Calculated properties

## HfSi2 (C2/c), Sc substituting for Hf, 1 in 10
r²SCAN results
a-axis length: 3.664 Å
unit-cell edge length b: 14.64 Å
c-axis length: 3.634 Å
average bond length at the dopant site (10 nearest neighbors): 2.783 Å
change in average atomic volume: 0.322 %

## monoclinic CaVF₅ (C2/c), O dopant on a F site (site 3 of 3), 1 in 20
HSE06 results
a-axis length: 9.018 Å
unit-cell edge length b: 6.500 Å
c-axis length: 7.682 Å
mean dopant–nearest-neighbour distance: 1.601 Å
change in average atomic volume: -0.553 %

## AuSn, (110)-oriented film, about 15 Å thick
PBEsol results
a-axis length: 3.408 Å
unit-cell edge length b: 4.987 Å
average nearest-neighbor distance: 2.949 Å
thickness d from the bottommost to the topmost atom: 12.39 Å

## orthorhombic HMnOCl (Cmc2₁), Zn dopant on a Mn site, 1 in 8
r²SCAN results
a-axis length: 3.474 Å
unit-cell edge length b: 6.005 Å
c-axis length: 10.30 Å
average bond length at the dopant site (3 nearest neighbors): 2.090 Å
change in average atomic volume: -0.836 %